DFT results

## Rh2CuAl (space group Fm-3m, #225)
SCAN results
electronic density of states near the Fermi level (within about 0.2 eV): 0.895 states/eV per atom
average electron speed at the Fermi level: 3.855 10⁵ m/s